Calculated properties

At the r²SCAN+rVV10 shifted to the HSE06 gap level, KVOBr$_4$ in C2 shows a direct absorption coefficient at 589 nm of 8.9 per μm.

At the r²SCAN + SOC level, Mo$_2$CoNi in Pmm2 shows an anisotropy constant K of 0.0049 MJ/m³ and a magnetocrystalline anisotropy energy of 0.0016 meV per magnetic atom.

At the DFT (r2SCAN) level, PtGeTe in Pmn2$_1$ shows an electric field gradient V$_{zz}$ at Pt of -2.68 ×10²¹ V/m² and a quadrupole asymmetry parameter for platinum of 0.90.

At the r²SCAN+rVV10 level, Rb$_5$RuO$_4$ in P4/nmm shows a magnitude of C$_Q$(O) of 1.17 MHz and a highest NQR transition frequency for O of 0.317 MHz.

According to HSE06 + SOC, electron carriers in NaZnAs in P4/nmm has a maximum power factor per unit relaxation time (PF/τ) at 300 K of 8.0 ×10¹⁰ W/(m K² s), a maximum power factor per unit relaxation time (PF/τ) at 600 K of 36 ×10¹⁰ W/(m K² s) and a maximum power factor per unit relaxation time (PF/τ) at 900 K of 83 ×10¹⁰ W/(m K² s).

At the DFT (r2SCAN) level, VMoRhPt in Pmmm shows an electric field gradient V$_{zz}$ at Rh of 0.37 ×10²¹ V/m², a quadrupole asymmetry parameter for rhodium of 0.28, an electric field gradient V$_{zz}$ at Pt of 2.65 ×10²¹ V/m² and a quadrupole asymmetry parameter for platinum of 0.00.

At the DFT (r2SCAN) level, a magnesium–vacancy defect pair ($\mathrm{Mg_{Al}}$–$\mathrm{V_{Al}}$) in rhombohedral LaAlO$_3$ in R$\bar{3}$c (remark: a level of Mg_Al–v_Al may be missing) shows a metastable (2-/-) thermodynamic transition level above the valence band edge of 0.59 eV, a metastable (3-/2-) thermodynamic transition level above the valence band edge of 0.54 eV and a metastable (4-/3-) thermodynamic transition level above the valence band edge of 0.81 eV.

At the DFT (r2SCAN) level, the 197Au Mössbauer spectrum of NiAu$_2$Sn$_2$ in I4$_1$/amd shows a quadrupole splitting ΔE$_Q$ of Au of 0.71 mm/s, an electric field gradient V$_{zz}$ at Au of 6.06 ×10²¹ V/m² and a quadrupole asymmetry parameter for gold of 0.81.

According to DFT (r2SCAN), the 197Au Mössbauer spectrum of Fe4Pd5Au in P4/mmm has a quadrupole splitting ΔE$_Q$ of Au of 0.57 mm/s, an electric field gradient V$_{zz}$ at Au of 5.36 ×10²¹ V/m² and a quadrupole asymmetry parameter for gold of 0.00.

At the r²SCAN+rVV10 level, trigonal SiO$_2$(10$\bar{1}$0) with an orthorhombic PdF$_4$(100) overlayer shows a shortest distance across the interface of 1.60 angstrom.

According to HSE06 + SOC, alpha-CdP$_2$ has an undoped Seebeck coefficient α at 900 K (scattering rate ∝ DOS) of -338 μV K⁻¹.

According to DFT (r2SCAN), CsPoF$_6$ in R$\bar{3}$m has a nearest-neighbour Po–F distance of 2.05 angstrom and a nearest-neighbour Cs–F distance of 3.11 angstrom.

At the r²SCAN with HSE06 band edges level, Si on V's site in Ba3V2O8 in R-3m (in the growth that favours it most) shows a defect formation enthalpy with the Fermi energy at midgap of 0.29 eV.

According to DFT (r2SCAN), V$_5$Co in Cmmm has a bulk modulus K of 187 GPa.

At the r²SCAN + SOC level, FeNiAl$_2$ in P4/mmm shows an orbital contribution to the Fe magnetic moment with spins oriented along the c axis of 0.035 Bohr magnetons and a Fe orbital magnetic moment (spin quantization axis along a) of 0.037 Bohr magnetons.

At the r²SCAN + SOC level, TaFeRhIr in I$\bar{4}$m2 shows an anisotropy constant K of 2.21 MJ/m³ and a magnetocrystalline anisotropy energy of 0.80 meV per magnetic atom.